With rev-vdW-DF2, we obtain for adsorbed Zr(CH3)Cl3 on the Al-terminated ZrAl3(110) slab in the D0₂₃ structure a shortest Zr–Al bond length between adsorbate and surface of 2.93 Å, a minimum Zr-Zr bond length between adsorbate and surface of 2.98 Å, a shortest C–Al bond length between adsorbate and surface of 2.19 Å, a shortest Cl–Al bond length between adsorbate and surface of 2.39 Å, a Zr–C bond length in the adsorbate of 2.44 Å and a longest C–H bond in the adsorbed species of 1.12 Å.